First-principles data

I6MgSn2 (C2/m, no. 12) / HLE17 / electron band mass: 0.59 m0
CaF6S (C2/m, no. 12) / MS1 / electron band mass: 1.58 m0